Computed values

With DFT-r2SCAN, we obtain for the (015) surface of TcFe4 [Fmmm] a surface formation energy of 2.57 J m-2.
Calculations on the (111) surface of Y3Tl [Pm-3m] with DFT-r2SCAN yield a surface formation energy of 0.97 J m-2.
Calculations on a (3-1-21)-oriented surface of rhombohedral Pd3Te8 [R-3] with r2SCAN+rVV10 yield a surface formation energy of 0.55 J m-2.
Calculations on a (0001)-oriented surface of rhombohedral HgTl2Te [R-3m] with r2SCAN+rVV10 yield a surface formation energy of 0.32 J m-2.
With DFT-r2SCAN, we obtain for the (20-21) surface of Nb2W3Mo4 [P-3m1] a surface formation energy of 3.43 J m-2.
Calculations on a (111)-oriented surface of cubic LiMg3Rh2 [Fd-3m] with DFT-r2SCAN yield a surface formation energy of 1.02 J m-2.
With DFT-r2SCAN, we obtain for the (111) surface of Pt3Te2 [Cmcm] a surface formation energy of 0.09 J m-2.
With DFT-r2SCAN, we obtain for a (001)-oriented surface of tetragonal RbCuO [I4/mmm] a surface formation energy of 0.31 J m-2.